{"formula": "NiAsP", "sg": "P213", "xc": "r2SCAN, for the best-conducting or the mean polarisation", "remark": "above a zero of ε1 at 0.24 eV that is too damped to count", "lowest plasmon energy ħω_p (highest-conductivity or averaged polarization) [eV]": 21.31}
{"formula": "Zr6RhTe2", "sg": "P-62m", "xc": "r2SCAN, for the best-conducting or the mean polarisation", "lowest plasmon energy ħω_p (highest-conductivity or averaged polarization) [eV]": 17.67}